Calculated properties

SevenNet-0 (machine-learned potential) run on rhombohedral ZnAg2Li4Ge in No. 160 finished: E_form = -0.28 eV per atom
DFT-PBEsol run on orthorhombic PtRu3 in No. 25 finished: E_form = 0.04 eV per atom
DFT-PBE run on cubic MnFe5O8 in No. 216 finished: E_form = -1.32 eV per atom
DFT (LDA) run on MgCdSe2 in R3m finished: E_form = -0.87 eV per atom
PET-OMat-S (machine-learned potential) run on Mn2FePtNi12 in Pmmm finished: E_form = -0.10 eV per atom
PET-OMAD-S+D3(BJ) (machine-learned potential) run on monoclinic Al6Te2Se3S in No. 8 finished: E_form = -0.50 eV per atom
MS2 run on tetragonal ZnCd2S2Se in No. 119 (remark: doubtful: it includes the strain energy of another functional's geometry) finished: E_form = -0.63 eV per atom
DFT-PBE run on monoclinic Al4ZnMgO8 in No. 8 finished: E_form = -2.66 eV per atom
DFT-PBEsol run on PtNi5 in Pmmm (remark: doubtful: it includes the strain energy of another functional's geometry) finished: E_form = 0.00 eV per atom
MACE-MPA-0 (machine-learned potential) run on tetragonal PbAl2Mn2Ge in No. 99 finished: E_form = 0.01 eV per atom
DFT-r2SCAN run on hexagonal vanadium diboride in No. 194 finished: E_form = -0.67 eV per atom; vs measured: VB2 (hexagonal, P6/mmm): formation enthalpy -203.9 kJ/mol
DFT-PBE run on η-carbide Ni3Mo3C finished: E_form = -0.07 eV per atom